Calculated properties

* (0001) face of wurtzite-structure ZnO after hydroxylation, carrying 5.6 OH bridges per nm², N atom (in C4H12InN2; bonded to 2 C and In, and to Zn of the surface) of the adsorbed product of the step O-H* + In(NMe2)3 → O-In(NMe2)2* + HNMe2, coverage 0.92 per nm²: r2SCAN ΔSCF on r2SCAN+rVV10 geometries (remark: its lab check passed, but had no case like this; the slab has an unscreened polarization field; the slab's own field lowers the top's lines by roughly 0.2 eV against the substrate's; the product may have lower forms) N 1s core ionization energy (relative to the vacuum level of the surface with no adsorbate, calibrated using one experimental peak) 401.29 eV
* [Ca(C6H4O2)(OH)(H2O)5]⁻ dissolved in water, distorted dodecahedral, singlet, ligand bound by 2 phenolic O; ligand, in any protonation state: catecholate: B3LYP-D4/C-PCM with no outer waters highest normal-mode frequency (harmonic) 3825 cm^-1
* XeF2 on amorphous HfO2 with fluorine at 6.7 per nm², coverage 0.84 per nm², intact: r2SCAN+rVV10 (remark: one small patch, and a learned potential made the glass; the surface is metastable, as it has a lower form; at best metastable, as a reacted form is lower in r2SCAN+rVV10) Bader charge on the adsorbate (net, positive for electron loss) 0.07 e, change in vacuum level on adsorption -0.63 eV
* wurtzite CdS, interstitial platinum atom (Pt_{i}): hybrid DFT (HSE06) (remark: a lower state may be missing; a charge may not be stable; this method missed its lab check on levels) emission linewidth at 300 K for electron capture by the +1 charge state 0.35 eV
* CH3C(C)CH* → CH2C(C)CH* + H* on θ-CuAl2(101) (Al/Cu-terminated): RPBE//rev-vdW-DF2 (remark: not checked against measurements) ΔE_rxn (species adsorbed separately) 0.65 eV
* CH2CHCHCO* → CH2CCHCO* + H* on Al/Ru-terminated RuAl(110): harmonic transition-state theory on rev-vdW-DF2 (remark: this method missed its lab check on barriers) log10 of the rate constant of the forward reaction in s⁻¹ at 200 °C 7.7, log10 of the rate constant of the forward reaction in s⁻¹ at 300 °C 8.8, log10 of the rate constant of the forward reaction in s⁻¹ at 400 °C 9.5, log10 of the reverse rate constant in s⁻¹ at 300 °C, per site at unit coverages 7.0, log10 of the reaction probability per incident gas molecule at 300 °C 0.0
* amorphous Ga-Zn oxide (Ga:Zn = 2:1), O atom (bonded to 2 Ga and 1 Zn; 2.77 Å from the defect) at an O vacancy holding one H (charge +1; as H on metal; the missing O was bonded to 3 Ga; nearest metals Ga at 1.8 Å, Ga at 1.9 Å, Ga at 2.9 Å, Ga at 3.5 Å and Zn at 3.5 Å): HSE06 on r2SCAN geometries (remark: such values missed their lab check; a learned potential made the glass) ¹⁷O C_Q 5.02 MHz
* loss of one H atom from adsorbed AlH2(CH2CHCH2) to the surface, forming AlH(CH2CHCH2)* and H*, on Al-terminated NiAl(100): harmonic transition-state theory on rev-vdW-DF2 (remark: this method missed its lab check on barriers) log10 of the rate constant of the forward reaction in s⁻¹ at 200 °C 8.9, log10 of the rate constant of the forward reaction in s⁻¹ at 300 °C 9.7, log10 of the rate constant of the forward reaction in s⁻¹ at 400 °C 10.3, log10 of the reverse rate constant in s⁻¹ at 300 °C, per site at unit coverages 9.1, log10 of the reaction probability per incident gas molecule at 300 °C 0.0
* galena (PbS) [Fm-3m, no. 225], substitutional niobium impurity at the lead site (NbPb): hybrid DFT (HSE06) (remark: this charge state isn't settled) shortest Nb–S bond length, q = +3 2.46 angstrom, niobium displacement from the lattice site in the +3 charge state 0.00 angstrom, shortest Nb–S bond length, q = +2 2.52 angstrom, niobium displacement from the lattice site in the +2 charge state 0.00 angstrom
* amorphous GeSe network, reaction Ge-Se + NH3 → Ge-NH2 + H-Se of one molecule with one Ge-Se bond, at one 2.5 Å bond picked for a low transition state, with the attacked Ge bonded to 2 Se, and the leaving Se to 2 Ge at an angle of 93° to the bond: PBE0-D3(BJ) on r2SCAN+rVV10 geometries (remark: barely checked against measurements; a learned potential made the glass; probably about 0.2 eV too low, to judge by coupled cluster on molecules; the attacked bond doesn't fully break) energy of the transition state with respect to the separated reactants (free molecule and glass) 1.25 eV, E_act with respect to the molecule's most favorable state next to the bond 1.90 eV
* amorphous oxide of In and Zn in the atomic ratio 5:1, O atom (bonded to 2 In and 1 Zn; to 2 In and 2 Zn without the defect; 2.74 Å from the defect) at an O vacancy holding one H (charge +1; as H on metal; the missing O was bonded to 4 In; nearest metals In at 2.0 Å, In at 2.3 Å, In at 2.5 Å, In at 2.9 Å and Zn at 3.4 Å): HSE06 on r2SCAN geometries (remark: such values missed their lab check; a learned potential made the glass) ¹⁷O C_Q 4.72 MHz
* amorphous mixed oxide of indium, gallium and zinc in the atomic proportions 4:1:1, O atom (bonded to 1 In and 3 Ga at 1.85 to 2.54 Å), defect-free, quenched sample 7: HSE06 on r2SCAN geometries (remark: such values missed their lab check; a learned potential made the glass; the sign means little, as η is near 1) ¹⁷O C_Q 3.33 MHz
* isolated Pt adatom at a close-packed step edge of Ir(100): transition-state theory on RPBE with r2SCAN+rVV10's prefactor (remark: the same calculation in r2SCAN+rVV10 missed its lab check on barriers) terrace hopping rate per path at 25 °C 0.0016 s⁻¹, terrace hopping rate per path at 100 °C 1.8 s⁻¹, terrace hopping rate per path at 250 °C 5000 s⁻¹, terrace hopping rate per path at 400 °C 410000 s⁻¹
* amorphous Hf2Si2O5N2 network, reaction Si-N + H2 → Si-H + H-N of one molecule with one Si-N bond, at one 1.71 Å bond picked for a low transition state, with the attacked Si bonded to 2 O and 2 N, and the leaving N to 1 Si and 3 Hf at angles of 84°, 123° and 134° to the bond, with the molecule beside it, before it reacts: r2SCAN+rVV10 (remark: a learned potential made the glass) q_Bader(attacked Si) 3.16 e, net atomic charge of the leaving N from Bader analysis -1.93 e, partial charge (Bader) on the attacking H of the molecule 0.02 e, partial charge (Bader) on the transferred H -0.05 e
* amorphous HfO2 sandwiched between Ti3AlC(001) electrodes, Al atom (bonded to 1 O at 1.82 Å and 8 Ti at 2.70 to 3.16 Å; bonded to the added O; in the electrode's outer plane) at interstitial O (1.8 Å into the amorphous HfO2 from the electrode's outer plane) in a stack: PBEsol ΔSCF on r2SCAN geometries (remark: atoms' shifts narrowly missed their lab check; one small model of the interface; the stack's own moments are left out) Al 2p core-electron binding energy (CEBE) from the Fermi level, with one-line calibration to experiment 72.93 eV
* AlN, substitutional titanium impurity at the aluminum site paired with a substitutional calcium impurity at the aluminum site (TiAl–CaAl), in its lowest form at each charge: hybrid DFT (HSE06) (remark: not checked against measurements) relaxation volume ΔV_rel of the -1 charge state, Fermi energy at the valence band edge 17.5 Å3, charge-state -1 relaxation volume, Fermi level pinned to the conduction band edge 10.5 Å3, change in formation energy per unit tensile biaxial strain in the (001) plane for charge state -1 with the Fermi level at the valence band maximum -541 meV/%, lowest slope of formation energy vs. tensile strain among defect orientations, uniaxial stress along [100], charge -1, Fermi level at the valence band maximum -193 meV/%, maximum strain derivative of the defect formation energy over orientations, uniaxial tension along [100], charge state -1, Fermi level at the VBM -191 meV/%
* (OH + H)/Si0.5Ge0.5(100) (one Si–OH and one Ge–H per dimer, alternate sides of the row), etch step (*Ge)2(*GeH)Si(OH) + HF(g) → (*Ge)2SiF(OH) + *GeH2 (HF breaking the Si-Ge dimer bond), at the Si that starts bonded to O at 1.66, Ge at 2.39, Ge at 2.39 and Ge at 2.46 Å, whose 2.46 Å bond breaks, 1.22 nm² cell: transition-state theory on RPBE//r2SCAN+rVV10 (remark: r2SCAN+rVV10 missed its lab check on barriers; one random arrangement of the alloy) log10 of the rate of passage through the TS in s⁻¹ per free site from the gas-phase reactant at 1 Torr and 25 °C -18.1, log10 of the rate of passage through the TS in s⁻¹ per free site from the gas-phase reactant at 1 Torr and 250 °C -9.1, log10 of the rate of passage through the TS in s⁻¹ per free site from the gas-phase reactant at 1 Torr and 600 °C -4.2, log10 of the forward rate constant (s⁻¹) at 25 °C, starting from the adsorbed reactant -12.7, log10 of the forward rate constant (s⁻¹) at 250 °C, starting from the adsorbed reactant -1.5, log10 of the forward rate constant (s⁻¹) at 600 °C, starting from the adsorbed reactant 4.5
* HfO4Si [I41/amd, no. 141], substitutional scandium impurity at the hafnium site (ScHf), charge +1, spin 1, about C1 symmetry, nucleus: O with 1 Si at 1.71 Å, 1 Sc at 2.29 Å and 1 Hf at 2.40 Å, with the most spin: r2SCAN on HSE06 geometries (remark: a lower, rearranged state exists; in a test radical the isotropic part was over 25% off the all-electron value) isotropic part of the ¹⁷O hyperfine tensor -33.5 MHz, electron–nuclear dipolar coupling constant T for ¹⁷O (A∥ = A_iso + 2T) -43.4 MHz
* 4H-CSi [P63mc, no. 186], substitutional molybdenum impurity at the silicon site (MoSi), 4H polytype, charge 0, spin 1, on the quasi-cubic site of Si, about C3v symmetry, nucleus: Mo with 4 C at 2.02 to 2.07 Å, part of the defect and with the most spin: PBEsol on HSE06 geometries (remark: not checked against measurements) C_Q(⁹⁵Mo) -1.08 MHz
* first transition state in the aqueous cleavage of the Si-C bond of Si(OH)3-CH2Si(OH)3 (a cluster model of SiC or SiCO) by F⁻, 3 further explicit waters, etchant at 1 mol/L, associative path; at this point: Si-F forms: B3LYP-D4/C-PCM d(Si–C) for the bond to the leaving group 1.869 angstrom, magnitude of the imaginary frequency ν‡ 129 cm^-1, d(Si–F) of the forming bond 2.124 angstrom, angle of the bond being formed to the leaving-group bond 85 °
* beta-Ga2O3, substitutional silicon impurity at the gallium site paired with a substitutional nitrogen impurity at the oxygen site (SiGa–NO), charge 0, at a 4-fold site of O and a 4-fold site of Ga, Cs symmetry, local vibrational mode: the highest of 4, shared by the defect's N and Si: HSE06 at r2SCAN's lattice (remark: its lab check passed, but had no case like this) ω_harm 933 cm^-1
* H interstitial near the SiO2/GaN(1-100) interface, 2.9 Å into the amorphous SiO2 from interface 2, bonded to 1 O at charge +1, bonded to 2 Ga at charge -1: TASK (remark: one site in one model; a metastable level in HSE06; its depth differs with its charge; the same calculation in HSE06 missed its lab check) Fermi level position above the GaN VBM where the stable charge state changes between 0 and -1 2.09 eV
* ferroelectric LiNbO3, substitutional scandium impurity at the lithium site (ScLi): hybrid DFT (HSE06) shortest Sc–O bond length, q = +2 2.06 angstrom, scandium displacement from the lattice site in the +2 charge state 0.01 angstrom, shortest Sc–O bond length, q = +1 2.05 angstrom, scandium displacement from the lattice site in the +1 charge state 0.03 angstrom
* initially bare NiSi(010) surface (Pnma, shortest axis b) at an adsorbed O coverage of 10.6 nm⁻², reaction H2O(g) → O(surface) + H2(g), 1.13 nm² cell: r2SCAN+rVV10 (remark: not checked against measurements; a rebuilt layer, which a real surface needn't reach; the starting surface has a lower form) coverage-averaged reaction energy, 0 → this coverage -1.61 eV